Computed values

ZnGa2STe3 (P1) by r²SCAN -> mean high-frequency relative permittivity 8.193, mean long-wavelength refractive index 2.862
InScY2N4 (Cmmm), +1.2% (001) biaxial strain by r²SCAN (remark: doubtful) -> mean high-frequency relative permittivity 8.653, mean long-wavelength refractive index 2.942
TiAg2S3 (Cc) by PBEsol (remark: doubtful) -> mean high-frequency relative permittivity 10.27, mean long-wavelength refractive index 3.204
Cu2SiSe3 (Cmc21) by PBEsol (remark: doubtful) -> mean high-frequency relative permittivity 11.90, mean long-wavelength refractive index 3.450
GaLiSTe (Cc) by PBEsol -> mean high-frequency relative permittivity 6.597, mean long-wavelength refractive index 2.568
anti-K2NiF4-type Bi2Ca4O, +3% shear deformation between [100] and [001] by EV93 (remark: doubtful) -> mean high-frequency relative permittivity 11.40, mean long-wavelength refractive index 3.377
Li2H4O2BrI (Pmm2) by r²SCAN+D3(BJ)-ATM -> mean high-frequency relative permittivity 3.017, mean long-wavelength refractive index 1.737
InAl3P2AsSb (P1) by PBEsol (remark: doubtful) -> mean high-frequency relative permittivity 10.57, mean long-wavelength refractive index 3.251
Al7PAs4Sb2 (R3m) by PBEsol (remark: doubtful) -> mean high-frequency relative permittivity 10.18, Tr(κ_L)/3 at 300 K 25.17 W m-1 K-1, κ_ph(300 K) perpendicular to the c axis 29.80 W m-1 K-1, c-axis component of the lattice thermal conductivity tensor at 300 K 15.93 W m-1 K-1, Tr(κ_L)/3 at 300 K with zero isotopic mass variance 25.37 W m-1 K-1, mean long-wavelength refractive index 3.190
CuBS2 (I-42d) by r²SCAN+D4 -> mean high-frequency relative permittivity 7.808, mean long-wavelength refractive index 2.794
MgBa2Se2Cl2 (I4/mmm) by r²SCAN -> mean high-frequency relative permittivity 3.920, mean long-wavelength refractive index 1.980, signed birefringence (n_ε − n_ω) -0.108
ZnHgMg2S4 (P3m1) by PBEsol (remark: doubtful) -> mean high-frequency relative permittivity 5.726, Tr(κ_L)/3 at 300 K 3.852 W m-1 K-1, κ_ph(300 K) perpendicular to the c axis 5.101 W m-1 K-1, c-axis component of the lattice thermal conductivity tensor at 300 K 1.354 W m-1 K-1, Tr(κ_L)/3 at 300 K with zero isotopic mass variance 3.948 W m-1 K-1, mean long-wavelength refractive index 2.393
SrTa2S5O (Cm), +1% uniaxial strain along [001] by PBEsol (remark: doubtful) -> mean high-frequency relative permittivity 8.595, mean long-wavelength refractive index 2.932
V2Mg3O8 (Cmce), +3.6% uniaxial deformation along [001] by r²SCAN+D3(BJ) -> mean high-frequency relative permittivity 3.548, mean long-wavelength refractive index 1.884
ordered Mo0.75W0.25O3 (Cm) by PBEsol (remark: doubtful) -> mean high-frequency relative permittivity 5.875, mean long-wavelength refractive index 2.424
Sb2Ge2O7 (C2/m), at a pressure of 12 GPa by AM05 -> mean high-frequency relative permittivity 5.475, mean long-wavelength refractive index 2.340